First-principles data

r2SCAN+rVV10 predicts that P-1 HfZrO4(001) on Im-3m Nb(100) (remark: an idealized interface; this method failed its lab check) has a high-frequency (clamped-ion) inverse interface capacitance of -2.4 m²/F and an extra SiO₂-equivalent thickness with electronic screening only of -0.8 Å. r2SCAN+rVV10 predicts that cubic lanthanum aluminate (110) (distorted by relaxation) on top of rutile-type ruthenium dioxide (100) (remark: an idealized interface; this method failed its lab check) has a high-frequency (clamped-ion) inverse interface capacitance of 1.4 m²/F and an extra SiO₂-equivalent thickness with electronic screening only of 0.5 Å. r2SCAN+rVV10 predicts that P41212 TeO2(101) on Im-3m Ta(100) (remark: an idealized interface; this method failed its lab check) has a high-frequency (clamped-ion) inverse interface capacitance of 0.0 m²/F and an extra SiO₂-equivalent thickness with electronic screening only of 0.0 Å. r2SCAN+rVV10 predicts that P63mc BeO(10-10) on Fm-3m Pd(100) (remark: an idealized interface; this method failed its lab check) has a high-frequency (clamped-ion) inverse interface capacitance of -0.7 m²/F and an extra SiO₂-equivalent thickness with electronic screening only of -0.2 Å. r2SCAN+rVV10 gives P21/c ZrO2(110) on graphene (remark: an idealized interface; this method failed its lab check) a high-frequency (clamped-ion) inverse interface capacitance of 9.4 m²/F and an extra SiO₂-equivalent thickness with electronic screening only of 3.3 Å. r2SCAN+rVV10 gives orthorhombic lanthanum scandate (100) on top of body-centered cubic molybdenum(110) (remark: an idealized interface; this method failed its lab check) a high-frequency (clamped-ion) inverse interface capacitance of -1.9 m²/F and an extra SiO₂-equivalent thickness with electronic screening only of -0.6 Å. r2SCAN+rVV10 gives ferroelectric orthorhombic hafnium oxide (110) on top of 3C-Ag(110) (remark: an idealized interface; this method failed its lab check) a high-frequency (clamped-ion) inverse interface capacitance of 1.4 m²/F and an extra SiO₂-equivalent thickness with electronic screening only of 0.5 Å. r2SCAN+rVV10 predicts that trigonal calcium hydroxide (0001) on top of face-centered cubic aluminum(111) (remark: an idealized interface; this method failed its lab check) has a high-frequency (clamped-ion) inverse interface capacitance of 4.7 m²/F and an extra SiO₂-equivalent thickness with electronic screening only of 1.6 Å. r2SCAN+rVV10 gives Fm-3m HfO2(110), distorted by relaxation, on Im-3m Fe(110) (remark: an idealized interface; this method failed its lab check) a high-frequency (clamped-ion) inverse interface capacitance of -0.9 m²/F and an extra SiO₂-equivalent thickness with electronic screening only of -0.3 Å. r2SCAN+rVV10 gives tetragonal lanthanum oxybromide (001) on top of body-centered cubic molybdenum(100) (remark: carriers leaked into the film; an idealized interface; this method failed its lab check) a high-frequency (clamped-ion) inverse interface capacitance of -3.0 m²/F and an extra SiO₂-equivalent thickness with electronic screening only of -1.0 Å. r2SCAN+rVV10 gives Pm-3m BaZrO3(100), distorted by relaxation, on Fm-3m Pt(100) (remark: an idealized interface; this method failed its lab check) a high-frequency (clamped-ion) inverse interface capacitance of -1.3 m²/F and an extra SiO₂-equivalent thickness with electronic screening only of -0.4 Å. r2SCAN+rVV10 predicts that rhombohedral gallium oxide (0001) on top of molybdenum diselenide monolayer (remark: an idealized interface; this method failed its lab check) has a high-frequency (clamped-ion) inverse interface capacitance of 6.6 m²/F and an extra SiO₂-equivalent thickness with electronic screening only of 2.3 Å. r2SCAN+rVV10 gives triclinic HZO(110) on top of hexagonal titanium(101̄0), which rearranged (remark: an idealized interface; this method failed its lab check) a high-frequency (clamped-ion) inverse interface capacitance of -1.4 m²/F and an extra SiO₂-equivalent thickness with electronic screening only of -0.5 Å. r2SCAN+rVV10 predicts that tetragonal tellurium dioxide (110) on top of cubic iron(110) (remark: an idealized interface; this method failed its lab check) has a high-frequency (clamped-ion) inverse interface capacitance of -0.2 m²/F and an extra SiO₂-equivalent thickness with electronic screening only of -0.1 Å. r2SCAN+rVV10 predicts that monoclinic niobium pentoxide (100) on top of cubic iridium(111) (remark: an idealized interface; this method failed its lab check) has a high-frequency (clamped-ion) inverse interface capacitance of -1.1 m²/F and an extra SiO₂-equivalent thickness with electronic screening only of -0.4 Å.